DFT results

When In5Au2 in C2/m is calculated with HSE, the enthalpy of formation is -0.09 eV/atom.
We ran MACE-MPA-0 (machine-learned potential) on Ta5Co in P4/mmm and found that its enthalpy of formation is -0.04 eV/atom.
When C18H8N4O2 in C2/m (+1% uniaxial deformation along [100]) is calculated with DD-PBE0, the calculated E_g^dir is 3.734 eV.
We ran GGA-PBEsol on Sn2Pb3Se5 in I4/mmm (+1% (001) biaxial strain) and found that its total energy per atom referenced to zero strain is 2.388 meV/atom and its average in-plane stress (σ_xx + σ_yy)/2 (tensile > 0) is 1.390 GPa.
We ran r²SCAN on AlMg2LiSe4 in I-4 and found that its Hill shear modulus is 19.16 GPa, its isotropic Young's modulus in the Voigt–Reuss–Hill (VRH) scheme is 50.44 GPa, its elastic stiffness coefficient c11 is 61.54 GPa, its elastic stiffness coefficient c12 is 39.20 GPa and its elastic stiffness coefficient c13 is 37.42 GPa.
When CuAgSrBaO4 in Pmmm (+2.4% shear deformation between [100] and [001]) is calculated with r²SCAN, the D(E) averaged from about 0.2 eV below to about 0.2 eV above E_F is 0.159 states/eV per atom, the total energy per atom referenced to zero strain is 1.096 meV/atom and the τ_shear is 0.979 GPa.
When YSi3 in I4/mmm is calculated with MACE-MPA-0 (machine-learned potential), the enthalpy of formation is -0.35 eV/atom.
When Sc3InGaN5 in Imm2 (-4.5% biaxial strain in the (001) plane) is calculated with r²SCAN, the atomic volume is 10.6 Å³/atom.
We ran r²SCAN on V2O in P-3m1 (remark: doubtful: the cell is unstable against strain in DFT) and found that its elastic stiffness coefficient c11 is 315.6 GPa, its elastic stiffness coefficient c12 is 248.1 GPa, its elastic stiffness coefficient c13 is 152.6 GPa, its elastic stiffness coefficient c33 is 503.4 GPa and its elastic stiffness coefficient c44 is -620.3 GPa.
When In2Pu in Fd-3m is calculated with optB86b-vdW+SOC, the maximum local spin moment is 5.049 μ_B and the largest absolute orbital contribution to an atom's magnetic moment is 2.487 μ_B.
We ran r²SCAN+D3(BJ)+SOC on beta-oxygen in R-3m (under 0.5 GPa) and found that its net magnetization is 1.00 μB per atom.
We ran r²SCAN on Mo2CrRuN4 in P3m1 (P3m1 order with 9% unlike pairs) and found that its atomic volume is 9.6 Å³/atom.
When VMnIrRh in Pmmm (+4.5% biaxial strain in the (001) plane) is calculated with GGA-PBEsol (remark: doubtful), the net magnetization is 0.39 μB per atom.
We ran GGA-PBEsol on HfGaAlMgO6 in R3 and found that its enthalpy of formation is -2.88 eV/atom.
When In6Mg2SrBa in C222 is calculated with r²SCAN+SOC, the D(E) averaged from about 0.2 eV below to about 0.2 eV above E_F is 0.274 states/eV per atom.
When InAuCuPd in Pmmm (under 3 GPa) is calculated with vdW-DF-C09, the D(E) averaged from about 0.2 eV below to about 0.2 eV above E_F is 0.376 states/eV per atom and the mean Fermi speed is 7.537 10⁵ m/s.
We ran DFT-LDA on PtSnZrS6 in P3m1 (-0.5% (0001) biaxial strain) and found that its m_e* is 0.54 m₀.
We ran r²SCAN on Al3Ru7 in C2/m and found that its volumetric mass density is 9.633 g cm⁻³, its mean nearest-neighbour (NN) spacing is 2.550 Å, its unit-cell parameter a is 12.52 Å, its b-axis lattice constant is 4.316 Å, its length of lattice vector c is 5.193 Å and its cell angle beta (conventional cell) is 104.3 degrees.
We ran r²SCAN on Ca2AuP in R3m and found that its atomic volume is 27.0 Å³/atom.
When AuY4AsSe2 in P2/m (+1.6% uniaxial deformation along [010]) is calculated with DFT-LDA, the calculated band gap is 0.00 eV.
When NiPtIr4 in Pm is calculated with HSE, the calculated band gap is 0.00 eV.
When MgGaZn2 in Pmma (-2% uniaxial deformation along [001]) is calculated with GGA-PBEsol, the atomic volume is 16.1 Å³/atom.
When Zn3Mn2Zr in P4/mmm (-2% (001) biaxial strain) is calculated with PET-OMat-S (machine-learned potential), the atomic volume is 15.3 Å³/atom.
We ran HSE on BeNaSb in P4/nmm (using the NaBeAs cell parameters) and found that its mean nearest-neighbour (NN) spacing is 2.590 Å and its average Sb-site bond length (4 nearest neighbors) is 2.430 Å.